Simulation summary

Formula  Symmetry  System  Theory  Result
scandium indium aluminum oxide (Sc₂InAlO₆)  R3  -  PBE  C13 107.0 GPa; C33 256.6 GPa; C44 74.72 GPa; Voigt-Reuss-Hill Poisson ratio ν_VRH 0.307; polycrystalline P-wave velocity 7.656 km s⁻¹; S-wave velocity of the polycrystalline material 4.040 km s⁻¹
lanthanum nickel germanide (LaNi₂Ge₂)  I4/mmm  -  PBE  V/N 17.9 Å³ per atom
HfTaS2Te2  -  sheet  r2SCAN  work function 4.67 eV
intermetallic Ti₉Nb  P6̄m2  at 5 GPa  r2SCAN  density of states N(E) averaged over approximately EF ± 0.2 eV 1.040 states/eV per atom